DFT results

formula	space group	system	method	remark	result
α-cristobalite SiO2(101) with 2.4 OSiMe3 and 2.4 OH per nm²	-	surface C atom (bonded to 3 H, and to C of the adsorbate; 1.1 Å below the adsorbate-free surface's top heavy atom) beside reacted acetylacetone (enol) (turned into C6H11O2 (with CH3 from the slab, on Si)), coverage 0.61 per nm²	HSE06 ΔSCF on r2SCAN+rVV10 geometries	its lab check passed, but had no case like this; one of several forms of this termination; other products may be lower	C 1s binding energy (referenced to the vacuum level of the adsorbate-free surface, calibrated to one measured line) 289.16 eV
phosphorus at the Σ5 [001](310) symmetrical tilt grain boundary in fcc copper	-	1.24 solute atoms per nm²	DFT-r2SCAN	this method missed its lab check	solute segregation energy from its most stable site in bulk Cu to the most favourable segregation site (negative for exothermic segregation) -0.76 eV
MoSSe/WSe₂ van der Waals bilayer (AbA CbC, upper layer ordered Se-Mo-S from the interface)	-	sites lettered from the bottom, anions in capitals, strained to a common lattice	rev-vdW-DF2	not checked against measurements	dipole potential step (upper vacuum relative to lower vacuum) -765.3 mV; interlayer shear phonon frequency with the layers treated as rigid 10.9 cm-1; layer-breathing phonon frequency with the layers treated as rigid 26.5 cm-1
HCl/GaN(101̄0) (9.1 molecules nm⁻² adsorbed on the clean surface)	-	removal of one surface atom as GaCl3(g), 0.99 nm² cell	HSE06//r2SCAN+rVV10	not checked against measurements; a rebuilt layer, which a real surface needn't reach; an upper bound	ΔE_rem (minimum over sites found, any ligands supplied by the surface) 0.01 eV
V_O defect in the interface region of a-Al₂O₃ on a-InGa₃Zn₂O₈	-	1.7 Å into the amorphous InGa3Zn2O8 from interface 2, total charge +1, reaction: H in the O vacancy → the vacancy + H on a nearby anion	DFT-HSE06	one path at one site in one model; an end point may not be fully relaxed; the path dips below its end; not checked against measurements	reverse reaction barrier 1.59 eV; energy change of the reaction (products minus reactants) 0.16 eV
clean Si(111)-2×2 with adatoms	-	band of the rock of SiH3 bonded to Si (2 modes per cell) at the reacting site after the step Si2H6(g) → Si2H5* + H* (at an adatom and the nearest rest atom (bare Si and bare Si)), 1.5 nm² cell	r2SCAN+rVV10	the product may have lower forms	ν̃_harm of the band's lowest-wavenumber component 501 cm-1; harmonic wavenumber of the highest mode in the band 510 cm-1
3C-silicon carbide	-	aluminum–boron defect pair (Al_Si–B_Si), 3C polytype, charge 0, Cs symmetry, local vibrational mode: the only one, mostly of atoms other than the defect's B, in a phonon gap	HSE06 at r2SCAN's lattice	its lab check passed, but had no case like this	ω_harm 709 cm-1
monoclinic HfO2	P21/c	Sn on Hf's site next to a vacancy of O, on the O site with 3 Hf neighbours at a mean 2.08 Å, net spin 0 μB at charge 0 and 1 μB at charge -1	DD-r2SCAN	from an extrapolated curve; such barriers missed their lab check, and real ones can be far lower	height of the crossing point above the initial-state minimum in the configuration coordinate diagram, electron capture at q = 0 0.03 eV